Cu2GeTe3 (copper germanium telluride) (Fdd2, No. 43), neutral tellurium vacancy (VTe) (site 3 of 3), 24-atom simulation cell by hybrid DFT (HSE06) -> density of states within about 0.4 eV of the Fermi level 0.284 states/eV per atom
Ti2CuAl3 (R-3m, No. 166), neutral copper vacancy (VCu), 48-atom simulation cell by DFT (r2SCAN) -> mean outward shift of the defect site's first shell of neighbours -0.086 Å, largest shift of a host atom 0.109 Å